Simulation summary

ωB97M-V//ωB97X-D3(BJ) run on gaseous SbCl2(OiPr), name: dichloro(isopropoxo)antimony finished: O 2p contribution to the orbital from which the electron is removed in vertical ionisation = 62 %, C 2p contribution to the orbital from which the electron is removed in vertical ionisation = 22 %, Cl 3p contribution to the orbital from which the electron is removed in vertical ionisation = 8 %, root-mean-square (RMS) radius of the orbital from which the electron is removed in vertical ionization = 1.7 Å